[r²SCAN] ScAl7N8 [Cm, No. 8], Au(i), alloy with an ordered atomic arrangement (remark: the spin is unsure; a lower state may be missing): number of unpaired electrons in the +3 charge state = 0.0, number of unpaired electrons in the +1 charge state = 0.0, number of unpaired electrons in the -1 charge state = 0.0, number of unpaired electrons in the -2 charge state = 1, m_loc(Au), q = -2, PAW-sphere projection = 0.09 Bohr magnetons